At the HSE06-D3(BJ)//r2SCAN+rVV10 level, the reaction O-SnI3* + H2O → O-SnI2(OH)* + HI (co-reactant's ligand exchange; following O-H* + SnI4 → O-SnI3* + HI; the grafted Sn is bonded to one O of the surface) on α-cristobalite SiO2(101) with 4.9 single silanols per nm² (1.63 nm² cell) (remark: r2SCAN+rVV10 missed its lab check on barriers; the saddle may be that of another motion) shows an energy barrier relative to the adsorbed reactants of 1.15 eV, a transition state energy E_TS referenced to the non-interacting reactants of 0.40 eV, a reverse barrier from an intermediate of 0.29 eV and an overall kinetic barrier (largest E_later − E_earlier over all pairs of states, counting desorption) of 1.58 eV.